LAK on r2SCAN geometries predicts that an O atom (bonded to 2 In and 1 Ga; to 3 In and 1 Ga without the defect; 2.94 Å from the defect) at an O vacancy holding one H (charge +1; as H on metal; the missing O was bonded to 1 In, 1 Ga and 2 Zn; nearest metals Zn at 1.8 Å, In at 2.2 Å, Zn at 2.3 Å, Zn at 3.0 Å and Ga at 3.1 Å) in amorphous InGaZnO4 (cooled at 3 K/ps) (remark: such values missed their lab check; a learned potential made the glass) has a ¹⁷O quadrupole coupling C_Q (eQV_zz/h) of 3.48 MHz.